DFT results

BaPbSr₂Sn₄O₁₂ (space group #139)
functional: DFT-PBE
remark: doubtful
orientationally averaged effective hole mass (harmonic average): 1.179 m₀

BaPbLaPO6 (space group F-43m)
functional: DFT-PBEsol
remark: doubtful
orientationally averaged effective hole mass (harmonic average): 1.880 m₀

ScZnInO4 (space group R3m)
functional: DFT (LDA)
orientationally averaged effective hole mass (harmonic average): 1.945 m₀

magnesium cadmium zinc oxide (MgCdZn₃O₅) (space group #8)
functional: mBJ
remark: doubtful
orientationally averaged effective hole mass (harmonic average): 1.131 m₀

scandium aluminum indium nitride (ScAl₂InN₄) (space group #47)
functional: DFT-PBE
remark: doubtful
orientationally averaged effective hole mass (harmonic average): 0.526 m₀

Sn₂GeSiC₂N₈ (space group #6)
functional: LAK
remark: doubtful
orientationally averaged effective hole mass (harmonic average): 2.612 m₀

ordered Ba₀.₅Sr₀.₅O (space group #123)
functional: PW91
orientationally averaged effective hole mass (harmonic average): 0.968 m₀

scandium yttrium aluminum nitride (Sc₃YAl₂N₆) (space group #5)
functional: DFT-PBE
orientationally averaged effective hole mass (harmonic average): 0.605 m₀
isotropic shear modulus μ (Hill approximation): 101.0 GPa
aggregate Young's modulus Y (VRH): 251.0 GPa
ω_max(Γ) of the simulation cell: 649.5 cm-1
energy of mixing ΔE_mix (reference states: ScYN₂ and ScAlN₂, both in space group C2): 63.90 meV atom⁻¹